Simulation summary

## pristine (001) facet of C54-type TiSi₂, N atom (bonded to 2 C and W, and to Ti of the surface) of intact adsorbed W(NtBu)2(NMe2)2, surface coverage 0.64 nm⁻²
r²SCAN+rVV10 results
remark: the thin slab distorts; the surface is metastable, as it has a lower form; partly dissociated, with a bond stretched by over 18%; a bond of the surface opens
bond length N-C: 1.47 Å
bond length N-W: 2.41 Å
bond length N-Ti (to the surface): 2.08 Å
height above the adsorbate-free surface's top heavy atom: 2.2 Å